The (010) surface of LaNi4Pt (Cmmm) was studied in r2SCAN, where its surface energy γ equals 1.75 J/m^2.